Computed values

At the r2SCAN+rVV10 on rescaled PBEsol geometries level, the Ru impurity on the (111) surface of Cu (Fm-3m) (stepped (557) surface, no reconstruction, close-packed A steps separated by 12.4 Å terraces, one step-edge Cu replaced by Ru every 7.6 Å along the edge) shows a Ru magnetic moment of 1.6 μB.